First-principles data

Within HSE06 hybrid DFT, a regular As-As bond with added 2 H near the interface of Al2O3 on As-terminated In0.5Ga0.5As(001) (1.2 Å into the In0.5Ga0.5As from interface 1, the upper As-terminated (001) face of In0.5Ga0.5As against Al2O3) (remark: one site in one model; includes a wider rearrangement of the stack; this method missed its lab check) is found to have a Fermi level position above the In0.5Ga0.5As VBM where the stable charge state changes between +2 and 0 of 0.38 eV.